Calculations on triclinic BaAgO4 [P-1] with PBEsol (remark: doubtful: it relaxed to a cell whose proportions differ from the given one's by over 8%) yield a mean high-frequency relative permittivity of 6.749 and a directionally averaged long-wavelength refractive index of 2.598.